Computed values

SiO2 (space group No. 155) / DFT-r2SCAN / formation enthalpy: -3.02 eV per atom [observed: SiO2 (alpha quartz, P3121): formation enthalpy = -910.7 kJ/mol (single crystal, 298.15 K)]
PaOs3B (space group Pm-3m) / DFT-r2SCAN / formation enthalpy: -0.41 eV per atom
Cu2WTe4 (space group No. 121) / DFT-r2SCAN / formation enthalpy: -0.09 eV per atom
Be12SiB6 (space group No. 25) / DFT-r2SCAN / formation enthalpy: 0.03 eV per atom